First-principles data

Q: What does optB88-vdW//rev-vdW-DF2 give for acac(ads) + N2H4(ads) → Hacac(ads) + NH2NH(ads) on Rh(211) (Hacac: acetylacetone (enol), acac: acetylacetonate) (remark: the same calculation in rev-vdW-DF2 missed its lab check; a lower minimum lies just before the saddle)?
A: The activation barrier from the separately adsorbed reactants is 0.44 eV.

Task: estimate the RPBE//rev-vdW-DF2 result for the reaction CH2CH* + O* → C2H2* + OH* on Ru(10-15).
Answer: activation barrier from the separately adsorbed reactants 1.41 eV

Task: estimate the optB88-vdW//rev-vdW-DF2 result for the reaction N2H4* + O* → NH2NH* + OH* on the Mo(321) surface (remark: the same calculation in rev-vdW-DF2 missed its lab check; the barrier may be too low, as DFT didn't follow the whole path).
Answer: activation barrier from the separately adsorbed reactants 0.42 eV

Task: estimate the optB88-vdW//rev-vdW-DF2 result for the reaction Ir(EtCp)(chd)* + O* → Ir(cyclo[CH2CHCHCHCHCH])(EtCp)* + OH* on Ir(211) (chd: 1,3-cyclohexadiene) (remark: the same calculation in rev-vdW-DF2 missed its lab check; a much lower path may exist).
Answer: activation barrier from the separately adsorbed reactants 1.97 eV